Hf2WPd (space group P4/mmm), +1.5% uniaxial strain along [110] by DFT (PBEsol) (remark: without LO-TO splitting) => maximum zone-center phonon frequency (no LO-TO splitting) 168 cm⁻¹